Simulation summary

SOGGA gives the (010) surface of TiCo in Pnma (12.2 Å film) a density of states within about 0.2 eV of the Fermi energy of 0.832 states/eV per atom.